First-principles data

When an In atom (bonded to 5 O; 3.36 Å from the defect) at an O vacancy holding one H (charge -1; as H on metal; the missing O was bonded to 2 In and 2 Zn; nearest metals Zn at 1.8 Å, In at 2.1 Å, Zn at 2.1 Å, In at 2.4 Å and Ga at 3.3 Å) in a-InGaZnO4 cooled at a rate of 270 × 10¹² K/s is calculated with HSE06 on r2SCAN geometries (remark: such values missed their lab check, which had only other elements; a learned potential made the glass; it may ionize in a larger cell; metals trap two of the electrons, and in HSE06 such forms are almost never as stable as charge +1), the ¹¹⁵In quadrupole coupling C_Q (eQV_zz/h) is 279 MHz.